Calculated properties

Crystal, Space group, System, Functional, Remark, Result
trigonal GaAl2As2P(11-20) surface, P3m1, 5.9 Å slab, PBEsol, -, surface energy σ 0.87 J/m^2
cubic RuGe2(111) surface, Fm-3m, 6.8 Å slab, PBEsol, -, electron work function 4.69 eV
tetragonal TiTaAl6, P4/mmm, "Vac_Ta⁰ center, supercell size: 32 atoms, reference: pure elements", TPSS, doubtful: it includes the strain energy of another functional's geometry, formation enthalpy 1.90 eV
hcp Li, P63/mmc, "(0001) surface, 5.0 Å film", revPBE, doubtful: it includes the strain energy of another functional's geometry, surface energy σ 0.51 J/m^2
rhombohedral Mg2Cu3Ag, R-3m, -, PET-OMat-S (machine-learned potential), -, E_f -0.11 eV per atom
CaBe2Ge2, P4/nmm, "(100) surface, 12.1 Å film", LDA, doubtful: it includes the strain energy of another functional's geometry, surface energy σ 1.14 J/m^2
trigonal Ru2RhPt, P3m1, "Co_Ru center (next to 3 Pt and 9 Ru), 6.25% Co doping", PBEsol, -, "lattice parameter a 2.698 Å; c lattice constant 17.43 Å; ⟨dNN⟩ (dopant site, 12-fold coordination) 2.664 Å; per-atom volume change ΔV/V0 -0.643 %"
orthorhombic TaWO4, Cmmm, -, PET-MAD-S 1.6 (machine-learned potential), -, volume per atom 11.4 Å3/atom
Ba2Mn2OSe2F2, I4/mmm, "(100) surface, 4.2 Å film", AM05, doubtful: it includes the strain energy of another functional's geometry, surface energy σ 0.62 J/m^2
orthorhombic MgZn3O4, Cmc2_1, -, PBEsol, -, harmonic mean of the directional hole effective masses 0.725 m₀
Fe2SeTe, Pmmn, "(100) surface, 5.8 Å film", PBEsol, -, average nearest-neighbor distance ⟨dNN⟩ 2.359 Å; film thickness t from the outermost nuclear positions 4.114 Å; shortest interatomic distance 2.280 Å
AlBN2, -, "O substituting for N (next to 2 B) in a sheet, 1 in 16", HSE06, -, EA 2.07 eV